Crystal	Space group	System	Theory	Result	expt.
LaTi$_{3}$B	Pm$\bar{3}$m, cubic	at the lattice parameters of Sc$_{3}$LaB	r2SCAN	electronic density of states near the Fermi level (within about 0.2 eV) 1.819 states/eV per atom	-
Al3B5C	Amm2	+3% biaxial strain in the (001) plane	LDA	electronic density of states near the Fermi level (within about 0.2 eV) 0.183 states/eV per atom	-
ReSSe	-	2D slab	PBEsol	electronic density of states near the Fermi level (within about 0.2 eV) 0.267 states/eV per atom	-
NiAs-type CrSb	P63/mmc	+2.4% biaxial strain in the (10-10) plane	PBEsol	electronic density of states near the Fermi level (within about 0.2 eV) 0.573 states/eV per atom; mean carrier speed at the Fermi energy 4.623 10⁵ m/s; DOS spin polarization near E$_{F}$ 25.74 %; maximum local spin moment 2.740 μ_B; strain energy per atom 9.021 meV/atom; average in-plane stress (σ$_{xx}$ + σ$_{yy}$)/2 (tensile > 0) 3.122 GPa	unstrained CrSb (P63/mmc): ordered moment 2.7 μB (for Cr, 298 K, neutron diffraction)
hcp Zn	-	at 4 gigapascals	SCAN	electronic density of states near the Fermi level (within about 0.2 eV) 0.162 states/eV per atom; mean carrier speed at the Fermi energy 15.14 10⁵ m/s	-
AgSe	F$\bar{4}$3m, cubic	-	PBE	electronic density of states near the Fermi level (within about 0.2 eV) 0.940 states/eV per atom; mean carrier speed at the Fermi energy 4.810 10⁵ m/s	-
C15 Pt$_{2}$La	Fd$\bar{3}$m, cubic	-	r2SCAN	electronic density of states near the Fermi level (within about 0.2 eV) 0.353 states/eV per atom	-
RuLiP	P$\bar{6}$2m, hexagonal	-	r2SCAN	electronic density of states near the Fermi level (within about 0.2 eV) 0.276 states/eV per atom	-
AuInSb$_{2}$	P3m1, trigonal	-	PW91	electronic density of states near the Fermi level (within about 0.2 eV) 0.590 states/eV per atom; mean carrier speed at the Fermi energy 5.892 10⁵ m/s	-
KTiPI	R3m	-	PBE	electronic density of states near the Fermi level (within about 0.2 eV) 0.551 states/eV per atom; mean carrier speed at the Fermi energy 1.065 10⁵ m/s; DOS spin polarization near E$_{F}$ 96.05 %; maximum local spin moment 0.764 μ_B	-
PtIr$_{3}$	Pm$\bar{3}$m, cubic	at the lattice parameters of Ni$_{3}$Pt	PBEsol	electronic density of states near the Fermi level (within about 0.2 eV) 0.812 states/eV per atom; mean carrier speed at the Fermi energy 6.431 10⁵ m/s; isotropic shear modulus μ (Hill approximation) 390.5 GPa; Young's modulus E in the Hill approximation 1023 GPa; elastic modulus C$_{11}$ 1260 GPa; elastic modulus C$_{12}$ 713.5 GPa	-
IrO$_{2}$	-	2D slab	PBEsol	electronic density of states near the Fermi level (within about 0.2 eV) 0.822 states/eV per atom	-
Ag	-	-	AM05	electronic density of states near the Fermi level (within about 0.2 eV) 0.262 states/eV per atom; mean carrier speed at the Fermi energy 14.20 10⁵ m/s; isotropic shear modulus μ (Hill approximation) 35.36 GPa; Young's modulus E in the Hill approximation 96.21 GPa; elastic modulus C$_{11}$ 139.6 GPa; elastic modulus C$_{12}$ 102.4 GPa	shear modulus 27 GPa (isotropic), Young's modulus 82.7 GPa (293 K, isotropic aggregate), C11 119 GPa (single crystal), C12 93 GPa (cubic, single crystal, 298 K, adiabatic)
TlGaBi2	P4/mmm	+1.6% uniaxial strain along [100], other dimensions held	PBE	electronic density of states near the Fermi level (within about 0.2 eV) 0.477 states/eV per atom; strain energy per atom 1.187 meV/atom; axial stress under uniaxial loading (tensile positive) 0.795 GPa	-
W$_{2}$Mg	Fd$\bar{3}$m, cubic	-	PBE	electronic density of states near the Fermi level (within about 0.2 eV) 1.037 states/eV per atom; isotropic shear modulus μ (Hill approximation) 63.82 GPa; Young's modulus E in the Hill approximation 169.7 GPa; elastic modulus C$_{11}$ 227.0 GPa; elastic modulus C$_{12}$ 134.8 GPa; elastic modulus C$_{44}$ 79.37 GPa	-
Ta$_{2}$LaNaO$_{6}$	P4/mmm, tetragonal	(110)-plane biaxial strain: +1%	PBE	electronic density of states near the Fermi level (within about 0.2 eV) 0.266 states/eV per atom	-